DFT-PBEsol gives orthorhombic Mg4La2PtPd (Amm2) a DOS near EF (about ±0.4 eV) of 0.575 states/eV per atom.
HSEsol gives the neutral point defect V_N (site 2 of 4) in rhombohedral Hf4NbCN4 (R3m) (cell size N_atoms = 30) a DOS near EF (about ±0.4 eV) of 0.271 states/eV per atom.
DFT (LDA) gives cubic TaNi5 (F-43m) a DOS near EF (about ±0.4 eV) of 0.933 states/eV per atom.
MS-B86bl gives the neutral point defect V_Mg (next to 9 Mg and 3 Ni) in hexagonal Mg5Ni (P-62m) (cell size N_atoms = 36) a DOS near EF (about ±0.4 eV) of 0.473 states/eV per atom.